We ran ωB97M-V/SMD//B3LYP-D4 on the breaking of the Al-O bond in a cluster model of Al<sub>2</sub>O<sub>3</sub>, Al(OH)F(H<sub>2</sub>O)-OAl(OH)<sub>2</sub>(H<sub>2</sub>O), by aqueous H<sub>2</sub>O<sub>2</sub> along a pathway that preserves the latter's O-O bond (with 3 extra explicit water molecules and 1 M etchant, route where the new group first attaches to the metal) (remark: this method missed its lab check; the change with temperature is unreliable; the metal has fewer neighbors than in many solids, so may react far more easily than its film; the metal may hold too few waters; ωB97M-V's barriers on metals are below measured ones; forms with a further bridge, which can be much lower, were left out) and found that its free energy of activation ΔG<sub>act</sub> (80 °C, max. rise from reactants or any prior minimum) is 46.8 kJ mol⁻¹ and its common logarithm of the transition-state theory (TST) rate per bond per second in 1 molar etchant at 80 °C is 5.9.
When a Hf atom (in C6H17HfN2O; bonded to O and 2 N, and to 2 O of the surface) of the adsorbed product of the step O-Hf(NEtMe)3* + H2O → O-Hf(NEtMe)2(OH)* + HNEtMe (earlier: Hf(NEtMe)4 binds at O-H and loses NEtMe as HNEtMe) on hydroxylated α-cristobalite SiO<sub>2</sub>(101) (single silanols, 4.9 OH/nm²) (θ = 0.61 nm⁻²) is calculated with r2SCAN+rVV10 (remark: the product may have lower forms), the hafnium–oxygen bond length is 2.01 Å, the smallest bonded Hf–N distance is 2.01 Å, the largest bond length d(Hf–N) is 2.03 Å, the smallest r(Hf–O) to a substrate atom is 1.98 Å, the d<sub>max</sub>(Hf–O_surf) is 2.56 Å and the height above the topmost non-hydrogen atom of the adsorbate-free surface is 1.4 Å.
When a Zr atom (bonded to 4 O) of gaseous tetraisopropoxozirconium (Zr(OiPr)4) (molecule in vacuo) is calculated with RPBE ΔSCF on r2SCAN+rVV10 geometries (remark: its lab check passed, but lacked some of these elements; less sure for a transition metal in a compound), the Zr 3d5/2 core-level shift with respect to Zr bound to 4 Cl atoms in gaseous ZrCl<sub>4</sub> is -2.70 eV.
When an O atom (bonded to 1 In and 2 Ga at 1.86 to 2.25 Å) in amorphous In-Ga oxide (In:Ga = 3:1) (defect-free, quenched sample 1) is calculated with HSE06 on r2SCAN geometries (remark: such values missed their lab check; a learned potential made the glass), the C_Q(¹⁷O) is -4.04 MHz.
We ran PBEsol on HSE06 geometries on interstitial H (charge +1; 1.5 Å into the amorphous Si3N4 from the interface at the metal face (0001) of Al0.25Ga0.75N; nearest its centre are H at 0.0 Å, N at 1.0 Å and Si at 2.3 Å) in a stack of Si3N4 on the polar faces of Al0.25Ga0.75N (remark: atoms' shifts narrowly missed their lab check; one small model of the interface) and found that its initial-state contribution to the defect-induced N 1s binding-energy shift of an atom 1.0 Å from the defect's center is 2.34 eV, its initial-state contribution to the defect-induced Si 2p binding-energy shift of an atom 2.3 Å from the defect's center is 0.92 eV, its initial-state contribution to the defect-induced Si 2p binding-energy shift of an atom 2.4 Å from the defect's center is 0.87 eV, its initial-state contribution to the defect-induced Ga 2p binding-energy shift of an atom 2.5 Å from the defect's center is 0.79 eV, its initial-state contribution to the defect-induced N 1s binding-energy shift of an atom 2.5 Å from the defect's center is 0.50 eV and its initial-state contribution to the defect-induced N 1s binding-energy shift of an atom 2.7 Å from the defect's center is 0.62 eV.
When the cathodic half-reaction converting [IrCl3(H2O)3]⁺ to neutral [IrCl3(H2O)3] in aqueous media is calculated with r2SCAN-D4/SMD//B3LYP-D4 with 12 explicit outer waters (remark: the method's mean absolute error on like measurements is 0.30 V), the standard-state reduction potential referenced to SHE is 1.18 V.
We ran r²SCAN on a Cu-on-Hf substitution in HfZrO<sub>4</sub> (hafnium zirconium oxide) [Pc] (net spin moment: 4 μB for charge +1, 3 μB for charge 0) (remark: one charge is never the lowest (negative U); the same atoms are lower as another defect; the spin is unsure; one charge would lose its carrier to a band; such energies were too low in their lab check) and found that its E<sub>em</sub> for electron capture at q = +1 (vertical, if radiative) is 3.99 eV.
We ran RPBE//r2SCAN+rVV10 on the etch step (*Ge)2(*GeH)GeH + HF(g) + H2O(g) → (*Ge)2(*GeH)GeF + H2(g) + H2O(g) (HF replacing H, with H2O as the proton's relay) on Ge(100)-(2×1), with one H on each dimer atom (1.28 nm² cell) (remark: not checked against measurements) and found that its co-adsorption energy of the two reactant molecules (negative if bound) is -0.02 eV, its reaction energy from separated reactants to separated products is -0.32 eV, its reaction energy ΔE<sub>r</sub> (free reactants to adsorbed products, desorption excluded) is -0.34 eV and its E(both gaseous products desorbed) − E(both adsorbed) is 0.01 eV.